Computed values

substitutional Be on the W site in amorphous W<sub>2</sub>N, mean across local environments, one per site by DFT-r2SCAN (remark: not checked against measurements; a learned potential made the glass; some hops end in hardly any well; sites were chosen for an easy hop of the host's atom) -> barrier to jump into a neighbouring W vacancy 0.89 eV
substitutional Pt on the W site in amorphous WN, mean across local environments, one per site by RPBE on r²SCAN geometries (remark: not checked against measurements; a learned potential made the glass; some hops end in hardly any well; some hops don't start from their lowest state; sites were chosen for an easy hop of the host's atom) -> barrier to jump into a neighbouring W vacancy 1.05 eV
substitutional Ir on the W site in amorphous W<sub>4</sub>N, mean across local environments, one per site by PBEsol on r²SCAN geometries (remark: not checked against measurements; a learned potential made the glass; other atoms move most in some hops; sites were chosen for an easy hop of the host's atom) -> barrier to jump into a neighbouring W vacancy 0.75 eV
Ir on W's site in amorphous W2N, mean over sites by DFT-r2SCAN (remark: not checked against measurements; a learned potential made the glass; some hops end in hardly any well; sites were chosen for an easy hop of the host's atom) -> barrier to jump into a neighbouring W vacancy 1.64 eV
Cu on W's site in amorphous WSi2, mean over sites by RPBE on r²SCAN geometries (remark: not checked against measurements; a learned potential made the glass; sites were chosen for an easy hop of the host's atom) -> barrier to jump into a neighbouring W vacancy 0.66 eV
substitutional Rh on the W site in amorphous WN, mean across local environments, one per site by PBEsol on r²SCAN geometries (remark: not checked against measurements; a learned potential made the glass; some hops end in hardly any well; sites were chosen for an easy hop of the host's atom) -> barrier to jump into a neighbouring W vacancy 0.80 eV
substitutional Sn on the W site in amorphous W<sub>2</sub>C, mean across local environments, one per site by DFT-r2SCAN (remark: not checked against measurements; a learned potential made the glass; only 1 site gave a value; sites were chosen for an easy hop of the host's atom) -> barrier to jump into a neighbouring W vacancy 0.75 eV, E<sub>a</sub>(vacancy hop) − E<sub>a</sub>(W self-hop), from barrier difference minus vacancy binding 0.36 eV
Cu on W's site in amorphous Ru46W28N26, mean over sites by DFT-r2SCAN (remark: not checked against measurements; a learned potential made the glass; some hops end in hardly any well; only 2 sites gave a value; sites were chosen for an easy hop of the host's atom) -> barrier to jump into a neighbouring W vacancy 0.50 eV, E<sub>a</sub>(vacancy hop) − E<sub>a</sub>(W self-hop), from barrier difference minus vacancy binding -0.57 eV
P on W's site in amorphous WN, mean over sites by DFT-r2SCAN (remark: not checked against measurements; a learned potential made the glass; some hops don't start from their lowest state; sites were chosen for an easy hop of the host's atom) -> barrier to jump into a neighbouring W vacancy 0.91 eV
Ru on W's site in amorphous Ru46W28N26, mean over sites by PBEsol on r²SCAN geometries (remark: not checked against measurements; a learned potential made the glass; some hops end in hardly any well; only 2 sites gave a value; sites were chosen for an easy hop of the host's atom) -> barrier to jump into a neighbouring W vacancy 1.27 eV, E<sub>a</sub>(vacancy hop) − E<sub>a</sub>(W self-hop), from barrier difference minus vacancy binding -0.12 eV
Ir on W's site in amorphous Ru46W28N26, mean over sites by RPBE on r²SCAN geometries (remark: not checked against measurements; a learned potential made the glass; some hops end in hardly any well; only 2 sites gave a value; sites were chosen for an easy hop of the host's atom) -> barrier to jump into a neighbouring W vacancy 1.29 eV, E<sub>a</sub>(vacancy hop) − E<sub>a</sub>(W self-hop), from barrier difference minus vacancy binding 0.07 eV
substitutional Mg on the W site in amorphous WN, mean across local environments, one per site by DFT-r2SCAN (remark: not checked against measurements; a learned potential made the glass; other atoms move most in some hops; some hops end in hardly any well; only 2 sites gave a value; sites were chosen for an easy hop of the host's atom) -> barrier to jump into a neighbouring W vacancy 0.08 eV, E<sub>a</sub>(vacancy hop) − E<sub>a</sub>(W self-hop), from barrier difference minus vacancy binding -0.86 eV
substitutional Bi on the W site in amorphous W<sub>2</sub>N, mean across local environments, one per site by DFT-r2SCAN (remark: not checked against measurements; a learned potential made the glass; some hops end in hardly any well; only 1 site gave a value; sites were chosen for an easy hop of the host's atom) -> barrier to jump into a neighbouring W vacancy 2.26 eV, E<sub>a</sub>(vacancy hop) − E<sub>a</sub>(W self-hop), from barrier difference minus vacancy binding -1.58 eV
substitutional In on the W site in amorphous WN, mean across local environments, one per site by RPBE on r²SCAN geometries (remark: not checked against measurements; a learned potential made the glass; only 2 sites gave a value; sites were chosen for an easy hop of the host's atom) -> barrier to jump into a neighbouring W vacancy 0.21 eV
substitutional Rh on the W site in amorphous W<sub>50</sub>Si<sub>20</sub>N<sub>30</sub>, mean across local environments, one per site by RPBE on r²SCAN geometries (remark: not checked against measurements; a learned potential made the glass; other atoms move most in some hops; some hops don't start from their lowest state; sites were chosen for an easy hop of the host's atom) -> barrier to jump into a neighbouring W vacancy 0.59 eV
substitutional Al on the W site in amorphous W<sub>64</sub>B<sub>20</sub>N<sub>16</sub>, mean across local environments, one per site by RPBE on r²SCAN geometries (remark: not checked against measurements; a learned potential made the glass; other atoms move most in some hops; some hops don't start from their lowest state; sites were chosen for an easy hop of the host's atom) -> barrier to jump into a neighbouring W vacancy 0.07 eV, E<sub>a</sub>(vacancy hop) − E<sub>a</sub>(W self-hop), from barrier difference minus vacancy binding -0.82 eV